First-principles data

gas-phase dissociative electron attachment e⁻ + nPr → C2H5 + CH2⁻, parent molecule: propyl radical by r2SCAN-D4//ωB97X-D3(BJ) (remark: not checked against measurements) -> thermochemical threshold E_th(0 K) 3.40 eV
Ge-I, substitutional Ca impurity, q = -2, Ca displaced from the lattice site on relaxation, similar to a vacancy–interstitial complex, without phonon–carrier scattering by r2SCAN + T-matrix and Boltzmann transport (remark: this method missed its lab check on dopants that give free carriers) -> defect concentration for a 10% reduction in lattice thermal conductivity at room temperature 3.6e+18 cm⁻³, defect concentration for a 50% reduction in lattice thermal conductivity at room temperature 5.8e+19 cm⁻³
tetragonal P42/nmc phase of Hf0.5Zr0.5O2 with La (3.12% of cation sites) and Gd (3.12% of cation sites), charge-balanced by vacancies on 1.56% of the O sublattice, fully relaxed, single Hf15Zr15LaGdO63 SQS by r2SCAN (remark: not checked against measurements; the tetragonal cell is distorted, and is tetragonal only on average; the cell is held, and may deform if free) -> ⟨ε_∞⟩ 4.84
otherwise H-covered Si(001)-2×1, with one Sb atom just under the site, reaction SiH2Cl2(g) → SiH2Cl* + Cl* (dissociative adsorption) at the two atoms of one dimer (bare Si and bare Si), 2.36 nm² cell by transition-state theory on r2SCAN+rVV10 (remark: this method missed its lab check on barriers) -> log10 k (s⁻¹) for barrier crossing from the adsorbed state, 800 °C 10.3, log10 k (s⁻¹) for barrier crossing from the adsorbed state, 1000 °C 10.6